Computed values

compound, space group, method, mean atomic volume [Å^3/atom]
BiScSn6O16, "C2/m, monoclinic", DFT (r2SCAN), 12.3